First-principles data

a-InGaZnO4, O atom (bonded to 2 In and 1 Ga; 3.85 Å from the defect) at interstitial H (charge -1; as a hydroxyl; nearest metals Ga at 2.5 Å, Ga at 2.7 Å, In at 2.8 Å, Ga at 3.2 Å and Zn at 3.2 Å) | r2SCAN (remark: not checked against measurements; a learned potential made the glass; it may ionize in a larger cell; metals trap two of the electrons, and in HSE06 such forms are almost never as stable as charge +1; includes a lasting rearrangement of the glass; without the cell's charged background, about 0.2 eV higher per unit of positive charge; with the core hole its sign may differ) | initial-state O 1s binding energy relative to the average for oxygen in the defect-free film: -0.62 eV | defect-induced initial-state shift in the O 1s binding energy of the same atom: 0.17 eV